DFT results

At the PBEsol on HSE06 geometries level, a complex of fluorine replacing oxygen and lithium replacing gallium (FO–LiGa) in beta-gallium oxide (charge 0, spin 1/2, on the Ga site with 4 O at a mean 1.84 Å and the O site with 3 Ga at a mean 1.91 Å, about C1 symmetry, nucleus: Ga with 6 O at 1.92 to 2.08 Å, 2.02 Å from the atom with the most spin) (remark: the isotropic part lacks core polarization) shows an A_iso(⁶⁹Ga) of -53.9 MHz and an axial hyperfine coupling constant b of ⁶⁹Ga (with A∥ = a + 2b) of -0.43 MHz.
According to HSE06, ruthenium in an interstitial position (Ru_i) in wurtzite gallium nitride (charge +1, spin 1/2, about Cs symmetry, nucleus: Ga with 4 N at 1.84 to 2.14 Å and 1 Ru at 2.28 Å, 2.28 Å from the atom with the most spin, mean of 2 alike) (remark: this charge is never the stable one; the isotropic part lacks core polarization) has an A_iso(⁶⁹Ga) of -25.0 MHz and an axial hyperfine coupling constant b of ⁶⁹Ga (with A∥ = a + 2b) of 3.18 MHz.
According to r2SCAN on HSE06 geometries, a complex of magnesium replacing gallium and a vacant arsenic site (MgGa–VAs) in ZB gallium arsenide (charge +1, spin 1/2, about C3v symmetry, nucleus: Ga with 4 As at 2.47 to 2.49 Å, 3.82 Å from the atom with the most spin, mean of 3 alike) (remark: this charge is never the stable one; not fully relaxed; the isotropic part lacks core polarization; in a test radical the isotropic part was over 25% off the all-electron value) has an A_iso(⁶⁹Ga) of 13.5 MHz and an axial hyperfine coupling constant b of ⁶⁹Ga (with A∥ = a + 2b) of 1.64 MHz.
At the PBEsol on HSE06 geometries level, a complex of sulfur replacing phosphorus and a vacant gallium site (SP–VGa) in zinc-blende gallium phosphide (F-43m, cubic) (charge -1, spin 1/2, about Cs symmetry, nucleus: Ga with 4 P at 2.33 to 2.38 Å, 2.33 Å from the atom with the most spin, mean of 2 alike) (remark: the isotropic part lacks core polarization) shows an A_iso(⁶⁹Ga) of -18.7 MHz and an axial hyperfine coupling constant b of ⁶⁹Ga (with A∥ = a + 2b) of 1.46 MHz.